scandium orthoaluminate (ScAlO3) (#155) (+1.5% (10-10) biaxial strain, out-of-plane dimension fixed) was studied in HSE06 (remark: doubtful: the step to a band edge, which was taken from another method's bands, may not hold here), where its computed band-gap energy equals 6.3 eV.